Computed values

Formula & System & Functional & Remark & d(Si–O) between the attacked and leaving atoms [angstrom] & Distance between the attacked Si and the Cl of the molecule [angstrom] & Distance between the Cl of the molecule and the transferred H [angstrom] & Distance of the transferred hydrogen atom from the leaving oxygen atom [angstrom] \\
\hline
glassy HfSiO$_4$ & reaction Si-O + HCl → Si-Cl + H-O of one molecule with one Si-O bond, at one 1.62 Å bond picked as typical, with the attacked Si bonded to 4 O, and the leaving O to 2 Si at an angle of 138° to the bond, at the transition state & r2SCAN+rVV10 & a learned potential made the glass; other bonds change too; the attacked bond doesn't fully break & 1.81 & 2.50 & 1.92 & 1.01 \\